First-principles data

Within r2SCAN meta-GGA, the 193Ir Mössbauer spectrum of CaIrIn2Ga2 (Pmma) is found to have an Ir Mössbauer ΔEQ of 0.48 mm/s, a zz component of the Ir electric-field-gradient tensor in its principal axis system of 3.08 ×10²¹ V/m² and an iridium electric field gradient (EFG) asymmetry parameter of 0.17.
LaRhIrSnP (P4/nmm) was studied in r2SCAN meta-GGA, where its zz component of the Ir electric-field-gradient tensor in its principal axis system equals -9.99 ×10²¹ V/m², its iridium electric field gradient (EFG) asymmetry parameter equals 0.00, its absolute value of eQV_zz/h at the iridium nucleus equals 197 MHz and its highest nuclear quadrupole resonance frequency of iridium equals 98.5 MHz.
Within HSE06+SOC, free holes in LiCaN (Pnma) is found to have a Seebeck coefficient at 600 K and a carrier concentration of 1e+18 cm⁻³ of 806 uV/K, a Seebeck coefficient at 600 K and a carrier concentration of 1e+19 cm⁻³ of 608 uV/K, a Seebeck coefficient at 600 K and a carrier concentration of 1e+20 cm⁻³ of 412 uV/K and a Seebeck coefficient at 600 K and a carrier concentration of 1e+21 cm⁻³ of 230 uV/K.
BaMgP (P4/nmm) was studied in r2SCAN+rVV10, where its total density of states (TDOS) at EF equals 0.31 per eV per atom and its unrenormalized Sommerfeld coefficient γ0 equals 2.22 mJ/(mol K²).
Cd(0001) on a B-terminated NbB2(0001) (aluminium diboride type) substrate was studied in r2SCAN+rVV10, where its work of adhesion Wad (at most 2γ_metal) equals 1.04 J/m^2.
YIrGe2 (Immm) was studied in r2SCAN+SOC (remark: The undoped crystal's own electrons and holes change the coefficient by 10 μV/K or more up to 10²¹ per cm³ at 300 K, up to 10²¹ at 600 K and up to 10²¹ at 900 K, and the second set's often at heavier doping and lower temperature too. Those values, of which some even have their sign reversed, hang on the overlap, and on giving electrons and holes the same relaxation time. HSE06 gives these bands no gap), where its intrinsic a-axis thermopower at 900 K equals -1 uV/K.
Within r2SCAN+SOC, Ca3Ni8Sn (R3m) is found to have a MAE per unit volume of 0.015 MJ/m³ and a magnetocrystalline anisotropy (MCA) of 0.0020 meV per magnetic atom.
tetragonal CoPt(100) on monoclinic Bi2Se3O10(100) was studied in r2SCAN+rVV10 with HSE06 band edges (remark: this method failed a lab check: a barrier's change between two metals on one substrate), where its n-type barrier height equals 2.08 eV.
Cs2AcPu3O12 (P-1) was studied in r2SCAN meta-GGA, where its E_form equals -2.76 eV atom⁻¹.
The 197Au Mössbauer spectrum of Zr4AgAuN2 (Amm2) was studied in r2SCAN meta-GGA, where its Au Mössbauer ΔEQ equals 2.75 mm/s, its zz component of the Au electric-field-gradient tensor in its principal axis system equals 25.9 ×10²¹ V/m² and its gold electric field gradient (EFG) asymmetry parameter equals 0.09.
SrNi2(AsO4)2 (R-3) (300 K) was studied in r2SCAN+U, where its heat-capacity-weighted mean anharmonic linewidth relative to frequency (%) equals 3.7.
Within AM05, bcc Na is found to have an elastic stiffness constant C33 of 8.4 GPa.